Computed values

monoclinic BKS3Tl2 (Cm)
functional: r2SCAN
calculated E_g (direct): 1.77 eV

rhombohedral PbS2Tl2 (R-3m)
functional: optB86b-vdW
calculated E_g (direct): 0.29 eV

rhombohedral CdFr4P2 (R-3m)
functional: HSE06
calculated E_g (direct): 1.27 eV

tetragonal S4SiZn2 (I-4)
functional: HSE06
calculated E_g (direct): 3.97 eV
mass per unit volume: 3.34 g cm⁻³
decomposition energy ΔE_d (compound minus competing phases): 43 meV/atom